Simulation summary

| formula | space group | method | volume [Å³/atom] |
|---|---|---|---|
| SrCo2Ge2 | No. 139 | r2SCAN meta-GGA | 17.9 |
| Sc4Ru2Sn5 | No. 10 | r2SCAN meta-GGA | 21.3 |